First-principles data

According to DFT (r2SCAN), a magnesium metasilicate post-perovskite(1 1 0) slab (space group Cmcm, #63) (7.7 Å film) has a surface energy of 1.83 J/m².